Computed values

Compound & Case & Functional & Remark & Result \\
\hline
OH-covered amorphous SiO2 (4.1 nm⁻²) & etch step (*O)3Si(OH) + HF(g) → (*O)3SiF + H2O(g) (HF replacing OH), at a site where one Si atom starts bonded to O at 1.59, O at 1.61, O at 1.64, O at 1.65 Å, 1.45 nm² cell & r2SCAN+rVV10 & one patch of a glass that a learned potential made; one site of one small amorphous model; the surface is metastable, as it has a lower form & Bader charge of the reacting Si at the TS 3.35 e; Bader charge of the reacting O at the TS -1.41 e; Bader charge of the reacting F at the TS -0.80 e; Bader charge of the reacting H at the TS 0.67 e \\
NH2/NH-terminated β-Si3N4(0001) (6.0 NH2/nm², 6.0 NH/nm²) & etch step (*N)2(*NH)SiH + H2O(g) → (*N)2(*NH)Si(OH) + H2(g) (H2O replacing H), 1.50 nm² cell & r2SCAN+rVV10 & charges from the smooth valence density & net Bader charge on the Si atom involved in the reaction at the transition state 3.07 e; net Bader charge on the O atom involved in the reaction at the transition state -1.35 e \\